Computed values

Compound	Space group	Case	Method	Remark	DOS within ~0.2 eV of E_F [states/eV per atom]
rock-salt HfC	Fm-3m	-	vdW-DF2	-	0.140
AgIn	P3m1	+0.8% biaxial strain parallel to (0001)	SCAN	doubtful: the k-mesh, or the interpolation on it, may be too coarse	0.322